DFT results

HSE06+D3(BJ) predicts that Zr3Se5Te (R3) (-3% biaxial strain in the (0001) plane) (remark: doubtful) has a theoretical lowest direct bandgap of 1.321 eV.